Calculations on a neutral fluorine interstitial in Ca₂AsI (R3̄m, No. 166) (supercell of 28 atoms) with HSE06 hybrid DFT yield a theoretical width of the largest electronic gap close to E_F of 2.244 eV and a theoretical energy separation between the highest filled and lowest empty states of 0.000 eV.
Calculations on Ga substituting for Al in CdAlSbSe (R3m) (6.25% Ga) with HSE06 hybrid DFT yield a theoretical width of the largest electronic gap close to E_F of 1.215 eV and a theoretical energy separation between the highest filled and lowest empty states of 1.215 eV.
Calculations on a bromine-on-selenium substitution (site 5 of 5) in Hf₂TiSSe₅ (Cm, No. 8) (1/15 substitution) with HSE06+D3(BJ) yield a theoretical width of the largest electronic gap close to E_F of 0.792 eV and a theoretical energy separation between the highest filled and lowest empty states of 0.000 eV.
Calculations on a germanium-on-nitrogen substitution (site 4 of 6) in SrMoN₃ (P1, No. 1) (1/18 substitution) with HISS yield a theoretical width of the largest electronic gap close to E_F of 1.250 eV, a theoretical energy separation between the highest filled and lowest empty states of 1.250 eV, a total magnetic moment per cell of 1 Bohr magnetons and a highest spin magnetic moment among all atomic sites of 0.430 Bohr magnetons.